We ran harmonic transition-state theory on optB88-vdW//rev-vdW-DF2 on the dissociation of adsorbed SiH₃Cl into adsorbed SiH₂Cl and adsorbed H on the Si-terminated (011) surface of MnP-type RhSi (b < a < c setting) precovered with 8.8 Cl per nm² (1.58 nm² cell) (remark: the same calculation in rev-vdW-DF2 missed its lab check on clean surfaces' barriers) and found that its log10 of the forward rate constant in s⁻¹ (200 °C) is 4.0, its log10 of the forward rate constant in s⁻¹ (300 °C) is 5.2, its log10 of the forward rate constant in s⁻¹ (400 °C) is 6.1 and its log10 of the reaction probability per collision from the gas (300 °C, if the layer doesn't block it) is -7.2.

When polar orthorhombic (Pca21) ZrO2 with Ga on 12.5% of the cation sites and compensating vacancies on 3.12% of the O sites (clamped to the polar phase's (111) plane at 0% biaxial strain, in its own lowest orientation, one quasi-random Zr28Ga4O62 cell) is calculated with GGA-PBEsol (remark: not checked against measurements; the best-oriented polar phase is strongly distorted), the shortest edge of the pseudocubic cell is 5.026 Å, the middle edge of the pseudocubic cell is 5.082 Å and the longest edge of the pseudocubic cell is 5.251 Å.

We ran GGA-PBEsol on an ordered alloy with As on 1 of 8 P sites in InP in F-43m (neutral In8P7As cell of symmetry F-43m, in tension along [111], other stresses relaxed) (remark: not checked against measurements; earlier instabilities weren't tested) and found that its ideal tensile strength (first peak of the true stress) is 12.2 GPa, its engineering tensile strain at the peak stress is 17.5 % and its change in the ideal tensile strength from the pure host's is -3.0 %.

When cyclo[C(CO)CCHCHCH]* → cyclo[CCCHCHCH]* + CO* on the Pt(111) surface is calculated with harmonic transition-state theory on RPBE//rev-vdW-DF2, the log10 of the forward rate constant in s⁻¹ (200 °C) is 4.4, the log10 of the forward rate constant in s⁻¹ (300 °C) is 6.1, the log10 of the forward rate constant in s⁻¹ (400 °C) is 7.3 and the log10 of the backward rate constant in s⁻¹ (300 °C, per site at unit coverages) is 4.4.